Calculated properties

Task: estimate the rev-vdW-DF2 result for a neutral zirconium self-interstitial in Zr₃TaSe₇Te (Cm, #8) (relative to the pure elements, supercell of 36 atoms) (remark: doubtful: it includes the strain energy of another functional's geometry).
Answer: E_form -1.47 eV

Task: estimate the DFT-LDA result for a neutral vacant cobalt site (4-fold site) in Zr₄Co₇Ge₆ (Im-3m, #229) (relative to the pure elements, supercell of 34 atoms) (remark: doubtful: it includes the strain energy of another functional's geometry).
Answer: E_form 1.92 eV

Q: What does BEEF-vdW give for the neutral lithium interstitial in KB₂SbO₆ (R-3, #148) (relative to the pure elements, supercell of 40 atoms) (remark: doubtful: it includes the strain energy of another functional's geometry)?
A: The E_form is -0.36 eV.

Task: estimate the DFT (PBEsol) result for a neutral vacant oxygen site (next to 2 Hf) in SrSnHf₂O₆ (R3, #146) (relative to the pure elements, supercell of 30 atoms).
Answer: E_form 6.09 eV

Task: estimate the SevenNet-0 (machine-learned potential) result for a neutral vacant tellurium site in a sheet of germanium telluride (supercell of 36 atoms, under germanium-rich conditions).
Answer: E_form 0.53 eV

Task: estimate the SevenNet-0 (machine-learned potential) result for a neutral Ti interstitial in ZrTiGe4O12 (C2) (36-atom cell, from the pure elements).
Answer: E_form -2.36 eV

Task: estimate the MS0 result for a neutral vacant rhodium site in Ru₃Rh₂CoAl₆ (Immm, #71) (relative to the pure elements, supercell of 24 atoms) (remark: doubtful: it includes the strain energy of another functional's geometry).
Answer: E_form 3.48 eV

Q: What does r2SCAN meta-GGA give for a neutral vacant gold site (10-fold site) in Au₅AgSb (P4/mmm, #123) (relative to the pure elements, supercell of 28 atoms)?
A: The E_form is 0.33 eV.

Task: estimate the optPBE-vdW result for a neutral F interstitial in Ac2ZnMnO6 (C2/m) (30-atom cell, from the pure elements) (remark: doubtful: it includes the strain energy of another functional's geometry).
Answer: E_form 0.99 eV

Q: What does HSE06 hybrid DFT give for a neutral C vacancy (site 1 of 7) in Hf4Zr3C7 (R3m) (42-atom cell, from the pure elements) (remark: doubtful: it includes the strain energy of another functional's geometry)?
A: The E_form is 0.88 eV.

Q: What does optB88-vdW give for a neutral yttrium antisite on the bismuth site in half-Heusler yttrium palladium bismuthide (relative to the pure elements, supercell of 24 atoms) (remark: doubtful: it includes the strain energy of another functional's geometry)?
A: The E_form is 2.43 eV.

Q: What does DFT (PBEsol) give for a neutral hafnium self-interstitial in Cs₂Li₂HfSe₄ (C222, #21) (relative to the pure elements, supercell of 36 atoms)?
A: The E_form is 1.88 eV.

Task: estimate the PET-OMAD-S (machine-learned potential) result for a neutral aluminum self-interstitial in Zr₂AgAl (P4/mmm, #123) (relative to the pure elements, supercell of 32 atoms).
Answer: E_form 1.88 eV

Task: estimate the GAM result for a neutral vacant zinc site in MgZnS₂ (P-4m2, #115) ((001) biaxial strain ε = +1.5%, 32-atom cell, relative to the pure elements).
Answer: E_form 4.46 eV

Task: estimate the DFT-LDA result for a neutral silicon self-interstitial in GeSi₇ (C2/m, #12) (supercell of 48 atoms, under germanium-rich conditions) (remark: doubtful: it includes the strain energy of another functional's geometry).
Answer: E_form 3.21 eV

Task: estimate the MS1 result for a neutral silicon antisite on the tin site (site 4 of 4) in Sn₄Si₃Ge₅ (P3m1, #156) (relative to the pure elements, supercell of 36 atoms) (remark: doubtful: it includes the strain energy of another functional's geometry).
Answer: E_form -0.05 eV

Q: What does DFT (PBEsol) give for a neutral vacant antimony site (site 3 of 3) in In₈P₃As₂Sb₃ (Cm, #8) (relative to the pure elements, supercell of 48 atoms)?
A: The E_form is 1.52 eV.

Q: What does WC give for a neutral vacant iridium site (next to 8 Ir and 4 Rh) in Ir₃Rh₂ (I4/mmm, #139) (supercell of 25 atoms, under rhodium-rich conditions) (remark: doubtful: it includes the strain energy of another functional's geometry)?
A: The E_form is 1.80 eV.

Q: What does r2SCAN meta-GGA give for a neutral vacant titanium site in Hf₃TiC₄ (Pmmm, #47) (relative to the pure elements, supercell of 32 atoms)?
A: The E_form is 8.92 eV.

Q: What does r2SCAN meta-GGA give for a neutral vacant indium site in Y₂InSn₂ (P4/mbm, #127) (relative to the pure elements, supercell of 30 atoms) (remark: doubtful)?
A: The E_form is 0.28 eV.

Task: estimate the HSE06+D3(BJ) result for a neutral vacant sulfur site (site 2 of 4) in TaTi₂SnS₈ (C2/m, #12) (relative to the pure elements, supercell of 24 atoms) (remark: doubtful: it includes the strain energy of another functional's geometry).
Answer: E_form 3.29 eV

Q: What does HSE06 hybrid DFT give for a neutral gallium self-interstitial in Mg₆InGa₅ (C2/m, #12) (relative to the pure elements, supercell of 24 atoms) (remark: doubtful: it includes the strain energy of another functional's geometry)?
A: The E_form is 1.14 eV.

Task: estimate the r2SCAN meta-GGA result for a neutral vacant iron site (site 4 of 5) in Fe₇Co (Pmmm, #47) (supercell of 32 atoms, under cobalt-rich conditions).
Answer: E_form 2.29 eV

Task: estimate the HSE06 hybrid DFT result for a neutral Zn vacancy (next to 3 Se and 1 Te) in HgZnSeTe (P3m1) (32-atom cell, from the pure elements) (remark: doubtful: it includes the strain energy of another functional's geometry).
Answer: E_form 3.06 eV

Task: estimate the r2SCAN meta-GGA result for a neutral Se vacancy in Pb7SnS4Se4 (P2/m) (32-atom cell, from the pure elements) (remark: doubtful).
Answer: E_form 2.45 eV

Q: What does DFT (PBEsol) give for a neutral vacant scandium site (site 1 of 3) in Sc₃InAl₄N₈ (Cm, #8) (relative to the pure elements, supercell of 32 atoms)?
A: The E_form is 8.52 eV.

Task: estimate the WC result for a neutral vacant gold site (6-fold site) in La₃Au₈In₃ (C2/m, #12) (relative to the pure elements, supercell of 28 atoms) (remark: doubtful: it includes the strain energy of another functional's geometry).
Answer: E_form 1.00 eV

Task: estimate the r2SCAN meta-GGA result for a neutral vacant oxygen site in BaSr₂InO (P4/mmm, #123) (relative to the pure elements, supercell of 30 atoms).
Answer: E_form 6.51 eV

Q: What does TM give for a neutral indium antisite on the platinum site in Sc₄PtIn₃ (P4/mmm, #123) (relative to the pure elements, supercell of 32 atoms) (remark: doubtful: it includes the strain energy of another functional's geometry)?
A: The E_form is 1.53 eV.

Q: What does r2SCAN meta-GGA give for a neutral vacant titanium site in La₅Ti₂O₁₂ (C2/m, #12) (relative to the pure elements, supercell of 38 atoms)?
A: The E_form is 16.66 eV.

Task: estimate the r2SCAN meta-GGA result for a neutral antimony antisite on the indium site (site 4 of 5) in In₅P₄Sb (Cm, #8) (relative to the pure elements, supercell of 30 atoms).
Answer: E_form 2.21 eV

Task: estimate the HSE06 hybrid DFT result for a neutral vacant strontium site in Sr₂Mg₆Zn₃ (P31m, #157) (relative to the pure elements, supercell of 33 atoms) (remark: doubtful: it includes the strain energy of another functional's geometry).
Answer: E_form 2.56 eV